First-principles data

Pca2_1 ZrO2 with 12.5 cat.% Al filling consecutive cation layers one by one along the a axis and compensating V_O on 3.12% of O sites, Zr28Al4O62 cell at its equilibrium lattice parameters | r2SCAN+rVV10 (remark: the polar phase is strongly distorted) | effective coordination number of Al: 5.1 | mean bond length of Al: 1.897 Å | effective coordination number of Zr: 6.4 | mean bond length of Zr: 2.131 Å | effective coordination number of O: 3.2 | mean bond length of O: 2.098 Å
amorphous HfSiO4, reaction Hf-O + H2O → Hf-OH + H-O of one molecule with one Hf-O bond, at one 2.24 Å bond picked as typical, with the attacked Hf bonded to 6 O, and the leaving O to 1 Si and 2 Hf at angles of 104° and 127° to the bond | transition-state theory on r2SCAN+rVV10 (remark: not checked against measurements; a learned potential made the glass; other bonds change too; includes the molecule's move from another atom, where it may react more easily; the attacked bond doesn't fully break; no tunnelling or back reaction) | log10 of the prefactor in s⁻¹ (including the zero-point term, 25 °C): 13.7 | log10 of the prefactor in s⁻¹ (including the zero-point term, 400 °C): 12.8 | log10 of the prefactor in s⁻¹ (including the zero-point term, 900 °C): 12.5